DFT results

With r²SCAN (on a learned potential's structures, which DFT didn't relax again where its forces were small, with any size correction from that potential's own relaxations), we obtain for PtLa2O4 in Cmce, No. 64 a migration barrier for interstitial Cu along the easiest path of 0.951 eV. With r²SCAN (on a learned potential's structures, which DFT didn't relax again where its forces were small, with any size correction from that potential's own relaxations), we obtain for Gd4N2S3 in C2/m a migration barrier for interstitial Cu along the easiest path of 1.092 eV. Calculations on Y2O4 in C2/m, No. 12 with r²SCAN (on a learned potential's structures, which DFT didn't relax again where its forces were small, with any size correction from that potential's own relaxations) yield a migration barrier for interstitial Cu along the easiest path of 1.231 eV. With r²SCAN (on a learned potential's structures, which DFT didn't relax again where its forces were small, with any size correction from that potential's own relaxations), we obtain for ilmenite-type SnCaO3 a migration barrier for interstitial Cu along the easiest path of 1.736 eV.